HSE06 run on Al₂Sr₃Ge₂(010) surface [Immm, No. 71], slab thickness = 9.6 Å (remark: doubtful: it includes the strain energy of another functional's geometry) finished: surface energy = 0.84 J/m^2
SevenNet-0 (machine-learned potential) run on Os₂Mn₈SiGe [C2/m, No. 12] finished: volume = 11.9 Å3/atom
PBEsol run on Zr₂Y₃N₄ [P3̄m1, No. 164], tungsten atom occupying a zirconium lattice site (W(Zr)), site fraction 1/8 finished: energy of substitution = 3.53 eV
HSE06 run on Sn₄Ni₂Pd(110) surface [C2/m, No. 12], slab thickness = 3.9 Å finished: calculated energy gap = 0.00 eV
optPBE-vdW run on Ni₂UP₂ [I4/mmm, No. 139], neutral antisite phosphorus on the nickel sublattice (P(Ni)), calculated in a cell of 25 atoms finished: N(E) within ~0.4 eV of E_F = 1.464 states/eV per atom, M_tot per cell = 0.002 μ_B, max. atomic spin moment m_s = 0.002 μ_B
WC run on Al₂AuZr₂(100) surface [P4/mbm, No. 127], slab thickness = 13.1 Å finished: WF = 3.46 eV
r2SCAN run on Ni₃Si [I4/mmm, No. 139], neutral silicon monovacancy (V(Si)), calculated in a cell of 32 atoms finished: average outward displacement of the defect's nearest neighbors = -0.005 Å, largest atomic shift in the host crystal = 0.080 Å
PET-OMAD-S (machine-learned potential) run on Hf4NbW3C6 [P1] finished: polycrystalline transverse sound velocity = 3.077 km s⁻¹, Debye temperature (elastic) = 436.6 K
r2SCAN-L run on NbVP [P31m], Mn substituting for V, 1 in 9 (remark: doubtful: it includes the strain energy of another functional's geometry) finished: energy of substitution = 0.35 eV
HISS run on Ti₂ZrHfAs₂ [I4mm, No. 107] finished: N(E) within ~0.2 eV of E_F = 0.372 states/eV per atom
TASK run on tetragonal KBH₄(001) surface, slab thickness = 6.5 Å (remark: doubtful) finished: calculated energy gap = 7.21 eV
MACE-MPA-0 (machine-learned potential) run on delafossite CuScO2 [R-3m] finished: G_VRH = 42.53 GPa, Hill Young's modulus E_H = 115.7 GPa, elastic constant C11 = 205.4 GPa, elastic constant C12 = 76.80 GPa, elastic constant C13 = 96.25 GPa, elastic constant C33 = 326.5 GPa